When the neutral V(Cl) defect (site 4 of 6) in SbBrCl3 in P1 (supercell size: 30 atoms) is calculated with rVV10, the net spin moment of the cell is 1 μB and the largest spin moment on one atom is 0.149 μB.
We ran DFT (PBEsol) on Ti substituting for Fe in L12 Ni3Fe in Pm-3m (11.1% Ti) and found that its density of states within about 0.4 eV of the Fermi level is 0.863 states/eV per atom, its spin polarisation near the Fermi level is -51.49 %, its net spin moment of the cell is 37.83 μB and its largest spin moment on one atom is 2.901 μB.
We ran N12 on the neutral Ba(K) defect in K2BaCuN6O12 in Fmmm (44-atom supercell, elemental reference states) (remark: doubtful: it includes the strain energy of another functional's geometry) and found that its formation energy is -2.3 eV.
When the Ag(K) defect (site 1 of 2) in K2PbZrSe4 in P2/m (sublattice concentration 1/8) is calculated with hybrid DFT (HSE06) (remark: doubtful: it includes the strain energy of another functional's geometry), the substitution energy is 2.5 eV.
When La2PdCu in Amm2 is calculated with vdW-DF2 (remark: doubtful: it includes the strain energy of another functional's geometry), the formation energy is -0.6 eV/atom.
We ran r2SCAN+rVV10 on the Pb(Mn) defect in Sr2Mn2O5 in Pbam (sublattice concentration 1/8) (remark: not the ground state) and found that its substitution energy is 3.7 eV.
We ran vdW-DF-C09 on a (100)-oriented LaHfNbN3 surface in P21/m (16.7 Å thick) and found that its density of states within about 0.2 eV of the Fermi level is 0.379 states/eV per atom.
We ran HISS on the neutral V(Ti) defect (site 2 of 2) in Ti6ZnBi in P-6m2 (supercell size: 24 atoms) and found that its density of states within about 0.4 eV of the Fermi level is 0.651 states/eV per atom.
When Be substituting for B in Al6BAs7 in R3m (1 in 4) is calculated with hybrid DFT (HSE06), the calculated widest gap near the Fermi level is 1.127 eV and the calculated gap between filled and empty levels is 0.000 eV.
We ran r2SCAN+rVV10 on Co3NiSe8 in C2/m and found that its mean distance from Se to its 3 nearest neighbours is 2.360 Å.
We ran hybrid DFT (HSE06) on Hg2Zn2SeTe3 in P-4m2 and found that its calculated widest gap near the Fermi level is 0.655 eV and its calculated gap between filled and empty levels is 0.655 eV.
We ran DFT (r2SCAN) on a (001)-oriented Pt3Sn4 surface in C2/m (16.2 Å thick) and found that its surface energy is 0.8 J/m2.
When a (110)-oriented CuSnSbSe3 surface in P21/m (10.7 Å thick) is calculated with hybrid DFT (HSE06) (remark: doubtful: it includes the strain energy of another functional's geometry), the surface energy is 0.1 J/m2.
We ran DFT (LDA) on a (100)-oriented ZrCu2Si2 surface in I4/mmm (11.2 Å thick) and found that its work function is 4.8 eV.
We ran DFT (r2SCAN) on a vanadium-for-Mo substitution in β-HfMo2O8 in C2/c (sublattice concentration 1/8) and found that its substitution energy is 1.1 eV.
When a (001) surface slab of Au5Ag6Ga (thickness ≈ 12 Å, indexed as {110} in the underlying tetragonal cell, Li substituted for the outermost Ag) is calculated with HSEsol, the work function is 3.9 eV.
When a (11-20)-oriented Nb4InC2Se surface in P-6m2 (4.8 Å thick) is calculated with hybrid DFT (HSE06), the density of states within about 0.2 eV of the Fermi level is 0.320 states/eV per atom.
When the Au(Pb) defect in PbO2 in Pnma (sublattice concentration 1/8) is calculated with r2SCAN+rVV10, the density of states within about 0.4 eV of the Fermi level is 0.171 states/eV per atom.
We ran r2SCAN+rVV10 on a (101)-oriented IrNiSn4 surface in P4/mmm (10.9 Å thick) and found that its surface energy is 0.9 J/m2.
When Sn substituting for Al (next to 9 Al and 3 Zn) in Ag3Zn2Al6 in R-3m (1 in 24) is calculated with DFT (r2SCAN), the substitution energy is 0.9 eV.
When a (100)-oriented NbIr surface in Pmma (6.8 Å thick) is calculated with hybrid DFT (HSE06), the calculated band gap is 0.0 eV. Measurements on bulk NbIr (phase not stated) find a band gap of 0 eV (a metal, no gap).
We ran DFT (PBEsol) on a (11-20)-oriented SrAs surface in P-6m2 (7.2 Å thick) and found that its calculated band gap is 0.0 eV.
When a (110)-oriented Y3NbRu4 surface in P4/mmm (4.6 Å thick) is calculated with HISS, the work function is 2.9 eV.
We ran BEEF-vdW on the neutral Ga(Au) defect (5-fold site) in Ba2Au3InGa4 in P-4m2 (supercell size: 30 atoms) and found that its density of states within about 0.4 eV of the Fermi level is 0.487 states/eV per atom.